First-principles data

crystal	system	theory	remark	result
GaN(0001), with three Cl for every four top Ga atoms	reaction Ga* + Cl* + Hacnac(g) → Ga(acnac)* + HCl(g) (acnac = 4-iminopent-2-en-2-olate) at a top Ga atom (originally bonded to 3 N and 2 Cl), 1.05 nm² cell	ωB97M-V//r2SCAN+rVV10	not checked against measurements; the polar slab has an unscreened field	reaction energy of the ligand's uptake -0.28 eV
bare monoclinic ZrO2(-111)	ordered monolayer of the phosphonic acid C11H26NO3P (R-PO(OH)2 → RPO3H* + H*, R = 11-aminoundecyl, H* on a surface anion), 2.25 molecules per nm², 1 per cell	rev-vdW-DF2	this kind of calculation missed its lab check; such tilts were far too large; protons moved, so the layer isn't quite the equation's product	chain tilt angle from the surface normal 68 °
an O vacancy with added 2 H near the interface of SiO2 on Si(001) (model 2)	1.4 Å into the amorphous SiO2 from interface 1	hybrid DFT (HSE06)	one site in one model; the passivant doesn't stay bonded at the defect	net spin magnetic moment in charge state +1 1 μ_B; highest Hirshfeld atomic spin density, on Si, q = +1 0.52 μ_B
reaction Ir(acac)(CO)2* + H* → Ir(CO)2* + Hacac* on Ir(100)	Hacac: acetylacetone (enol), acac: acetylacetonate	harmonic transition-state theory on rev-vdW-DF2	this method missed its lab check on barriers; the saddle is only one stage's, and another may be higher; DFT didn't follow the whole path	log10 of the forward rate constant in s⁻¹ at 200 °C, per site at unit coverages 4.1; log10 of the forward rate constant in s⁻¹ at 300 °C, per site at unit coverages 5.7; log10 of the forward rate constant in s⁻¹ at 400 °C, per site at unit coverages 6.9; log10 of the site-normalized backward rate constant in s⁻¹ at unit coverages, 300 °C 2.9